Simulation summary

DFT-HSE06 run on As2Se3 (C2/m), Au_As, 4i site, CN = 3 (Se), mean d = 2.47 Å finished: nearest-neighbour Au–Se distance, charge state -2 = 2.43 Å, Au off-site displacement, q = -2 = 1.11 Å
BEEF-vdW on rev-vdW-DF2 geometries run on unmodified RuO2 (110) surface, ordered monolayer of the thiol C12H26S (R-SH → RS* + H*, R = dodecyl, H* on a surface anion) (remark: this kind of calculation missed its lab check; r2SCAN+rVV10's magnetism here may be an artefact; at one density or more, a packing that reacted further is lower, so the layer may not last; at one density or more, without spin, though the layer may be magnetic) finished: optimal packing density among 2.55, 3.4 and 5.1 (lowest energy per molecule) = 2.55 molecules/nm²
DFT-r2SCAN run on C (Fd-3m), sodium interstitial at the 90° Shockley partial, Burgers vector 1/6⟨112⟩, line along ⟨110⟩, glide plane (111), core structure: glide set, with the double-period reconstruction, one defect per 10.1 Å of line (remark: this method missed its lab check in Si) finished: dislocation binding energy for a Fermi level 0.01 eV above the valence band maximum, positive if attractive = 7.17 eV, dislocation binding energy for a Fermi level 3.88 eV above the valence band maximum, positive if attractive = 9.45 eV
r2SCAN+rVV10 run on Hf0.75Zr0.25O2 + 6.25 at.% Ti (cation basis), orthorhombic Pbca, antipolar, zero stress, one Hf23Zr7Ti2O64 special quasirandom structure (SQS) (remark: not checked against measurements) finished: shortest lattice parameter of the pseudocubic cell = 4.982 Å, intermediate pseudocubic lattice parameter = 5.042 Å, longest pseudocubic lattice parameter = 5.212 Å
dielectric-dependent range-separated hybrid r2SCAN run on Ru_Mo–H_ad complex in free-standing monolayer 2H-MoS2 (remark: such values missed their lab check) finished: charge-state transition level (+/0) referenced to the VBM = 1.36 eV, charge-state transition level (+/0) under the CBM = 1.39 eV, position of the +1/0 defect transition level relative to E_vac = -5.30 eV, charge-state transition level (0/-) referenced to the VBM = 2.23 eV, charge-state transition level (0/-) under the CBM = 0.52 eV, position of the 0/-1 defect transition level relative to E_vac = -4.43 eV
ωB97X-D3(BJ) run on product complex of the gas-phase reaction CoCp2 + C6H5OH → Co(OC6H5)Cp + CpH, doublet; second reactant: a molecular model of a phenolic hydroxyl; surface modeled: an oxidised carbon mask, or a resist finished: H-C bond distance (bond that forms during the reaction) = 1.10 Å, bond order (Mayer) of the H–C bond formed on going from reactants to products = 0.92
HSE06 + one-dimensional multiphonon theory run on wurtzite ZnO (P63mc), Sn on Zn's site next to interstitial H, net spin 1 μB at charge +2 and 0 μB at charge +1 (remark: one charge is never the lowest (negative U); the pair isn't bound at some charges; such values missed their lab check badly, and real capture can be far faster) finished: σn (direct multiphonon, 300 K, q = +2) = 2.1e-14 cm², σn (direct multiphonon, 150 K, q = +2) = 1.1e-14 cm², σn (direct multiphonon, 450 K, q = +2) = 4.3e-14 cm², direct multiphonon electron capture coefficient at 300 K for the defect in charge state +2 = 5e-07 cm³/s, activation energy of the electron capture cross-section near 300 K, charge state +2 = 0.04 eV, direct multiphonon-emission cross section for valence-band hole capture at 300 K, q = +1 = 4.9e-18 cm²
DFT-HSE06 run on interstitial H near the interface of SiO2 on Si(001), 0.5 Å into the Si from interface 1, bonded to 2 Si at charge +1, bonded to 1 Si at charge -1 (remark: one site in one model; its depth differs with its charge) finished: total spin magnetisation in charge state -1 = 0.00 Bohr magnetons, H–Si bond length, the shortest bond of the H atom, in charge state -1 = 1.682 Å, IAO charge on the hydrogen atom (q = -1) = -0.29 e
a collision-limit estimate on r2SCAN-D4//PBE0-D3(BJ) run on gas-phase reaction Ti(C5Me5)(OMe)3 → Ti(OMe)3 + C5Me5 (remark: not checked against measurements) finished: upper-limit estimate of log10(k∞ / s⁻¹) at T = 200 °C = -10.5, upper-limit estimate of log10(k∞ / s⁻¹) at T = 300 °C = -5.0, upper-limit estimate of log10(k∞ / s⁻¹) at T = 400 °C = -1.1
r2SCAN+rVV10//rev-vdW-DF2 run on HCOOH adsorbed on Mo(110) precovered with 1.1 PhMe per nm², slab area 1.75 × 10⁻¹⁴ cm² per cell (remark: the same calculation in rev-vdW-DF2 missed its lab check on clean surfaces; the clean surface's cell may differ in width) finished: ΔΔE_ads vs. clean surface (positive = weaker binding) = 0.00 eV
HSE06 on r2SCAN geometries run on Ga-Zn-O in the amorphous phase (Ga:Zn at. ratio 2:1), Ga atom (bonded to 4 O; 3.51 Å from the defect) at an O vacancy with two H 3.4 and 5.8 Å away (charge +2; as one H on metal and a hydroxyl; the missing O was bonded to 2 Ga and 1 Zn; the metals nearest to the vacant site are Ga at 1.7 Å, Ga at 2.0 Å, Zn at 2.2 Å, Ga at 3.3 Å and Zn at 3.4 Å) (remark: such values missed their lab check; a learned potential made the glass; includes a lasting rearrangement of the glass) finished: nuclear quadrupole coupling constant C_Q of ⁷¹Ga = -22.9 MHz
DFT-r2SCAN run on In-Zn-O in the amorphous phase (In:Zn at. ratio 1:1), Zn atom (bonded to 4 O; 3.32 Å from the defect) at an O vacancy holding one H (charge +1; as H on metal; the missing O was bonded to 3 In and 1 Zn; nearest metals Zn at 1.8 Å, In at 2.2 Å, In at 2.3 Å, In at 2.8 Å and In at 2.9 Å) (remark: not checked against measurements; a learned potential made the glass; without the cell's charged background, about 0.2 eV higher per unit of positive charge; with the core hole its sign may differ) finished: ΔEB(Zn 1s, initial state) with respect to the pristine-film Zn average = 0.28 eV, initial-state Zn 1s core-level binding energy shift relative to the same atom in the defect-free structure = 0.07 eV
DFT-r2SCAN run on silicon carbodiimide nitride (Aea2, orthorhombic), Er-on-C substitution (remark: this charge state isn't settled) finished: nearest-neighbour Er–N distance, charge state +3 = 2.30 Å, Er off-site displacement, q = +3 = 2.27 Å, nearest-neighbour Er–N distance, charge state +2 = 2.17 Å, Er off-site displacement, q = +2 = 2.44 Å, nearest-neighbour Er–N distance, charge state +1 = 2.13 Å, Er off-site displacement, q = +1 = 2.34 Å
CCSD(T)//ωB97X-D3(BJ) run on the gas-phase dissociative ionization e⁻ + AlMe(NiPr2) → Al(NiPr2) + CH3⁺ + 2 e⁻ (remark: not checked against measurements) finished: thermochemical onset at 0 K = 11.42 eV
r2SCAN+rVV10 run on glassy Hf2Si2O5N2, one N2 molecule, most favorable site in one cell, center to nearest glass atom 2.57 Å before insertion, shortest contact after insertion 2.50 Å for N–O (remark: not checked against measurements; a learned potential made the glass) finished: incorporation energy E_inc (free-gas reference, negative means bound) = 0.87 eV, solution-energy zero-point correction ΔE_ZPE = 0.07 eV
r2SCAN+rVV10//rev-vdW-DF2 run on decomposition of SiH3N(CH3)2* to N(CH3)2* + SiH3* on CO-covered Co/Si-terminated CoSi(100) at 3.4 CO/nm², slab area 1.17 × 10⁻¹⁴ cm² per cell (remark: the same calculation in rev-vdW-DF2 missed its lab check on clean surfaces' barriers; the energy of spin polarization is rev-vdW-DF2's; only an estimate, as no saddle converged; the slab's lower magnetic state isn't used; the clean surface's value is doubtful) finished: change in transition-state energy from the clean surface, with both energies relative to the gas = -0.02 eV
RPBE//rev-vdW-DF2 run on reaction Al(N(CH3)2)2Br* → Al(N(CH3)2)2* + Br* on Al-terminated D023-ZrAl3(110) (remark: this method puts whole depositions too far uphill) finished: reaction energy with each species adsorbed separately = -0.20 eV
DFT-r2SCAN run on ZrSiO4 (I41/amd), nearest-neighbor F_O–v_Zr pair, charge -1, atom: O with 1 O at 1.49 Å and 1 Si at 1.70 Å, 1.9 Å from the defect finished: QTAIM atomic charge of O in the ground state = -0.79 e, Bader charge difference Δq of O (defective minus pristine crystal) = 0.69 e
RPBE run on Σ = 5 [001] symmetric tilt boundary on (310) in face-centered cubic Ir, tension normal to the boundary at 0 K, lateral lattice fixed, 44-site bicrystal, minimum width 3.9 Å, boundary spacing 14 Å, 450 eV cutoff (remark: not checked against measurements; usually a few % past an instability) finished: σ_ideal (peak normal tensile stress) = 27.3 GPa
HSE06-D3(BJ)//r2SCAN+rVV10 run on Ge(111), with one H on each top Ge atom, etch step (*Ge)3Ge(OH) + H2O(g) + NH3(g) → (*Ge)2Ge(OH)2 + *GeH + NH3(g) (H2O breaking the Ge-Ge back bond, with NH3 as the proton's relay), 1.25 nm² cell (remark: not checked against measurements) finished: ΔE_ads of the co-adsorbed reactant pair (negative if favorable) = -0.89 eV, ΔE (separated reactants → separated products) = 0.85 eV, overall reaction energy at the best site identified (reactants and products both separated) = 0.77 eV, ΔE (separated reactants → adsorbed products) = 0.62 eV, desorption energy of the gas-phase product = 0.22 eV
r2SCAN molecular dynamics run on initially bare Al(110), then modified (added O: 17.8 per nm²), recoil ejection of O from the surface, kick along the outward normal to the O atom, which has 2 O-Al bonds to the surface and is outermost, 0.90 nm² cell at 0 K, one trajectory after a recoil of 10.77 eV finished: potential energy gain after 4.84 fs = 1.63 eV, potential energy gain after 10.46 fs = 4.74 eV, potential energy gain after 16.51 fs = 7.00 eV, potential energy gain after 26.49 fs = 8.23 eV, potential energy gain after 39.3 fs = 9.01 eV, potential energy gain after 55.28 fs = 9.28 eV
ωB97X-D3(BJ) run on the gas-phase addition CrO2Cl2 + N2H4 → CrO(NH2NH)(OH)Cl2 finished: Hirshfeld partial charge on the Cr atom of the first reactant = 0.70 e, length of the reacting H–N bond in the second reactant = 1.02 Å, MBO of the reacting H–N bond in reactant 2 = 0.99
r2SCAN on HSE06 geometries run on AlN, nearest-neighbor Zn_Al–Zr_Al pair, charge -1, spin 1/2, about Cs symmetry, nucleus: Al with 4 N at 1.86 to 1.91 Å, 3.32 Å from the atom with the most spin, mean of 2 alike (remark: the isotropic part lacks core polarization) finished: isotropic component of the aluminum-27 hyperfine interaction = 12.6 MHz, ²⁷Al dipolar hyperfine coupling b (A∥ = a_iso + 2b) = 1.23 MHz
r2SCAN+rVV10 run on single Cu adatom on the Ta(110) surface alloy with 25 at.% Bi in the outermost layer (remark: probably depends on the cell's size; the added element's arrangement is assumed) finished: nearest-neighbor Ta distance at the saddle point of the minimum-barrier hop = 2.42 Å, saddle-point height over the outermost atom of the clean surface, lowest-energy hopping path = 1.37 Å, Bader charge in the transition state (TS) of the easiest hop = -0.30 e, Hirshfeld spin moment (absolute value) of the diffusing adatom at the top of the lowest hopping barrier = 0.00 Bohr magnetons
optB88-vdW//rev-vdW-DF2 run on adlayer of RuCp on Al/Ru-terminated RuAl(110), slab area 1.77 × 10⁻¹⁴ cm² per cell (remark: not checked against measurements) finished: mean energy of formation per adsorbate from Ru(s), CH4(g) and H2(g) at 0.6 per nm² = 4.86 eV, mean energy of formation per adsorbate from Ru(s), CH4(g) and H2(g) at 1.1 per nm² = 4.84 eV, mean energy of formation per adsorbate from Ru(s), CH4(g) and H2(g) at 1.7 per nm² = 4.86 eV, mean energy of formation per adsorbate from Ru(s), CH4(g) and H2(g) at 2.3 per nm² = 4.89 eV, mean energy of formation per adsorbate from Ru(s), CH4(g) and H2(g) at 2.8 per nm² = 4.99 eV, mean energy of formation per adsorbate from Ru(s), CH4(g) and H2(g) at 3.4 per nm² = 5.05 eV
binary-encounter-Bethe (BEB) theory on G0W0 levels//ωB97X-D3(BJ) run on gaseous SiF2(OtBu), name: (tert-butoxo)difluorosilicon (remark: not checked against measurements) finished: electron-impact TICS at 10 eV = 0.0474 Å², electron-impact TICS at 12 eV = 0.239 Å², electron-impact TICS at 15 eV = 1.23 Å², electron-impact TICS at 20 eV = 4.56 Å², electron-impact TICS at 30 eV = 10.2 Å², electron-impact TICS at 50 eV = 15.5 Å²
DFT-HSE06 run on sapphire (Al2O3), nearest-neighbor Cl_O–F_O pair, charge +1, spin 1/2, about C1 symmetry, nucleus: O with 4 Al at 1.85 to 1.98 Å, 1.85 Å from the atom with the most spin (remark: this charge is never the stable one) finished: isotropic hyperfine interaction with the oxygen-17 nucleus = -55.2 MHz, anisotropic part b of the ¹⁷O hyperfine interaction (A∥ = a_iso + 2b) = -3.61 MHz, ¹⁷O quadrupolar coupling constant CQ = 2.69 MHz, electric field gradient asymmetry parameter = 0.33, spin-up minus spin-down electron count in the atom's Voronoi cell = 0.031 electrons, l = 0 projected spin population in the atom's PAW sphere = 0.006 electrons
DFT-r2SCAN run on As vacancy near the pseudomorphic In0.5Ga0.5P/GaAs(001) interface, d = 2.1 Å from interface 1 into GaAs, NN: 4 Ga (remark: one site in one model; the defect moves or rebonds away from this site; not converged with the cell's size; the same calculation in HSE06 missed its lab check) finished: (-1/-3) charge transition level above the VBM of GaAs = 0.71 eV
binary-encounter-Bethe (BEB) theory on G0W0 levels//ωB97X-D3(BJ) run on gaseous PO2(OH), name: hydroxodioxophosphorus (remark: not checked against measurements) finished: Maxwellian electron-impact ionization rate coefficient at Te = 2 eV = 4.4e-17 m³/s, Maxwellian electron-impact ionization rate coefficient at Te = 3 eV = 5.8e-16 m³/s, Maxwellian electron-impact ionization rate coefficient at Te = 5 eV = 5.5e-15 m³/s, Maxwellian electron-impact ionization rate coefficient at Te = 10 eV = 3.7e-14 m³/s
DFT-r2SCAN run on cubic Y2O3 (Ia-3), nearest-neighbor N_O–v_Y pair, charge +2, C1 symmetry, atom: the defect's N, with 2 O and 2 Y as neighbours finished: Einstein frequency along the stiffest axis (all other atoms fixed) = 1011 cm^-1, second-highest vibrational wavenumber from the single-atom partial Hessian (all other atoms frozen) = 981 cm^-1, Einstein wavenumber along the softest principal axis (all other atoms fixed) = 198 cm^-1
DD-RSH-CAM run on alpha-quartz GeO2, Ga_Ge (remark: this method missed its lab check on levels) finished: classical barrier for nonradiative electron capture in the 0 charge state = 1.56 eV
r2SCAN + T-matrix and Boltzmann transport run on monoclinic HfO2, As_O, 3-fold O site, q = +5, relaxed to an off-site As_i–V_O-like geometry, no phonon–carrier scattering, defect density 1e20 cm⁻³, isotropic average (remark: this method missed its lab check on dopants that give free carriers; the defect's scattering is probably a little low; the host's anharmonic force constants fit less well than usual) finished: 200 K lattice thermal conductivity = 11.3 W m-1 K-1, 400 K lattice thermal conductivity = 6.81 W m-1 K-1, 600 K lattice thermal conductivity = 5.07 W m-1 K-1